Computed values

At the r2SCAN+rVV10 level, the reaction (O)2Si(SiCl3)Cl* + H2O → (O)2Si(SiCl3)(OH)* + HCl (co-reactant's ligand exchange; following O-H* + Si2Cl6 → O-Si(SiCl3)Cl2* + HCl and then O-H* + O-Si(SiCl3)Cl2* → (O)2Si(SiCl3)Cl* + HCl; the grafted Si is bonded to two O of the surface; SiCl3 = trichlorosilyl) on amorphous SiO2 with 4.1 OH per nm² (1.45 nm² cell) (remark: this method missed its lab check on barriers; a higher saddle may lie on the way; one patch of a glass that a learned potential made) shows a forward barrier from the adsorbed state of 0.71 eV, a barrier height measured from the separated reactants of 0.14 eV and a backward activation energy from the adsorbed product complex of 0.74 eV.
At the RPBE//r2SCAN+rVV10 level, the etch step (*Ge)2(*GeH)Ge(OH) + HBr(g) → (*Ge)2(*GeH)GeBr + H2O(g) (HBr replacing OH) on Ge(100)-(2×1) surface with one OH and one H per dimer (all OH on the same side of the dimer row) (at the Ge initially bonded to O at 1.80 Å and to Ge at 2.44, 2.45 and 2.52 Å, breaking its 1.80 Å bond, 1.28 nm² cell) (remark: r2SCAN+rVV10 missed its lab check on barriers; a higher saddle may lie on the way; a proton is already shared or passed in the adsorbed state; the saddle covers only a later part of the step) shows a barrier height above the first point on the reaction path of -0.01 eV.